Simulation summary

β-Si₃N₄ (0001) surface with NH₂ and NH densities of 6.0 and 6.0 nm⁻², respectively, reaction N-H* + N-SiH3* → (N)2SiH2* + H2 (later ligand exchange; following N-H* + SiH3(NiPr2) → N-SiH3* + HNiPr2; the grafted Si is bonded to one NH of the surface), slab model with a 1.50 nm² lateral cell by r²SCAN+rVV10 (remark: this method missed its lab check on barriers) => forward activation energy 2.12 eV, activation energy of the reverse reaction starting from the adsorbed products 2.12 eV
(2×1) Si(100) with one hydrogen atom chemisorbed on each atom of the surface dimers, etch step (*Si)2(*SiH)Si(OH) + H2O(g) → (*Si)(*SiH)Si(OH)2 + *SiH (H2O breaking the Si-Si back bond), simulation box with 1.18 nm² in-plane area by RPBE//r²SCAN+rVV10 (remark: r2SCAN+rVV10 missed its lab check on barriers) => barrier height ΔE‡ above the adsorbed pre-reaction complex 1.73 eV, transition-state energy relative to the separated reactants 1.58 eV, back-reaction barrier 1.38 eV
clean (100) surface of TiN, reaction acetone → C3H5O* + H* (by C-H scission, with the H going to the surface's N), 1.16 nm² of surface per supercell by optB88-vdW//r²SCAN+rVV10 (remark: r2SCAN+rVV10 missed its lab check on barriers; its electronic state is in doubt) => barrier height measured from the adsorbed state 1.10 eV, transition-state energy relative to the separated reactants -0.05 eV
amorphous SiBCN (hydrogen content 8 at.%, cell composition Si₂₈B₂₄N₅₄C₈H₁₀), reaction B-N + NH3 → B-NH2 + H-N of one molecule with one B-N bond, at one representative 1.45 Å bond, attacked B coordinated to 2 N and 1 C, leaving N coordinated to 1 B and 2 Si at 104° and 116° to that bond by r²SCAN+rVV10 (remark: barely checked against measurements; the glass is a bond-switching model; other bonds change too; this glass's gap and easiest reactions may be those of defects; probably about 0.2 eV too low, to judge by coupled cluster on molecules; includes the molecule's move from another atom, where it may react more easily; the attacked bond doesn't fully break) => activation energy E_a from the lowest-energy pre-reaction state at the bond 3.51 eV